First-principles data

We ran HSE06 on Nb4SnC2P (space group P-6m2) (on the lattice of Nb4GaC2P) and found that its calculated energy gap is 0.00 eV.
When ordered Sc0.25In0.75N (space group P-43m) is calculated with GFN1-xTB (tight binding), the mean atomic volume is 12.7 Å³ per atom.
We ran SOGGA11 on Li3CrMo2O6 (space group C2/m) (remark: not the ground state; doubtful) and found that its mean atomic volume is 8.5 Å³ per atom.
We ran r²SCAN+D3(BJ) on HfPtSSe3 (space group P3m1) (at 1.5 GPa) and found that its calculated Eg^dir is 1.139 eV.
We ran MACE-MPA-0 (machine-learned potential) on Sc2S (space group P4/nmm) and found that its E_f is -1.23 eV atom⁻¹.
When ZnGaAsS (space group R3m) is calculated with r²SCAN, the mean atomic volume is 21.3 Å³ per atom.
We ran r²SCAN on ZrSnO4 (space group I-4m2) (+0.8% biaxial strain in the (001) plane) and found that its (001) out-of-plane strain is -0.934 %.
We ran MACE-MPA-0 (machine-learned potential) on nickel monoboride (space group Cmcm) (remark: without LO-TO splitting) and found that its ω_max(Γ) is 694 1/cm.
We ran HSE06 on Ti3In (space group Pm-3m) and found that its density of states within about 0.2 eV of the Fermi energy is 0.717 states/eV per atom.
When Ti2S4Br3Cl (space group P1) is calculated with HSE06+D3(BJ), the wavenumber of the lowest-lying optical phonon at the Brillouin zone centre (negative if imaginary) is 81.66 1/cm.
When Rb2PoCl6 (space group Fm-3m) is calculated with PBEsol+SOC, the wavenumber of the lowest-lying optical phonon at the Brillouin zone centre (negative if imaginary) is -31.37 1/cm.
We ran r²SCAN+D4 on Cu3O (space group P-31m) (at 12 GPa) and found that its density of states within about 0.2 eV of the Fermi energy is 0.196 states/eV per atom.
We ran r²SCAN+rVV10 on ZnGeTe2 (space group P3m1) and found that its mass density is 5.808 g/cc, its average nearest-neighbor distance is 2.687 Å, its lattice constant a is 4.252 Å, its cell parameter along the c axis is 7.180 Å and its average distance from the Te site to its first coordination shell is 2.719 Å.
We ran r²SCAN+D3(BJ) on C6H4ClNO2 (space group P1) (at 4 GPa) and found that its wavenumber of the lowest-lying optical phonon at the Brillouin zone centre (negative if imaginary) is 95.91 1/cm.
When BaAgZn2Ga (space group Imm2) is calculated with PET-OMAD-S (machine-learned potential), the isotropic shear modulus μ (Hill approximation) is 16.72 GPa, the Young's modulus E in the Hill approximation is 45.31 GPa, the VRH Poisson's ratio is 0.355, the polycrystalline longitudinal elastic wave velocity vl is 3.318 km/s, the speed of sound (shear waves, polycrystal) is 1.573 km/s and the ΘD (elastic) is 188.3 K.
We ran rVV10 on Nb4C2SeSTe2 (space group Cm) (+1% biaxial strain in the (100) plane) (remark: without LO-TO splitting) and found that its ω_max(Γ) is 547 1/cm.